First-principles data

| compound | case | functional | remark | result |
|---|---|---|---|---|
| gaseous Rh(Me-amd)(CO)2 | 10 Pa in 100 Pa of N2, Me-amd: N,N'-dimethylacetamidinate | unimolecular rate theory on ωB97M(2)//PBE0-D3(BJ) | the same calculation in ωB97M-V missed its lab check on main-group rates | lg(k_upper / s⁻¹) at 300 °C, one-step unimolecular decomposition, sum over channels -1.8; lg(k_upper / s⁻¹) at 400 °C, one-step unimolecular decomposition, sum over channels 1.2 |
| gaseous RhH(PF3)4 | partial pressure 10 Pa in 100 Pa of N2 | unimolecular rate theory on ωB97M-V//PBE0-D3(BJ) | this method missed its lab check on main-group rates | lg(k_upper / s⁻¹) at 100 °C, one-step unimolecular decomposition, sum over channels 2.6 |
| gaseous Cu(P(CH3)3)Cp | 10 Pa in 100 Pa of N2 | unimolecular rate theory on ωB97M(2)//PBE0-D3(BJ) | the same calculation in ωB97M-V missed its lab check on main-group rates | lg(k_upper / s⁻¹) at 100 °C, one-step unimolecular decomposition, sum over channels -16.6; lg(k_upper / s⁻¹) at 200 °C, one-step unimolecular decomposition, sum over channels -9.4; lg(k_upper / s⁻¹) at 300 °C, one-step unimolecular decomposition, sum over channels -4.7; lg(k_upper / s⁻¹) at 400 °C, one-step unimolecular decomposition, sum over channels -1.3; T(k_tot,upper = 0.01 s⁻¹) for one-step unimolecular decomposition 375 °C |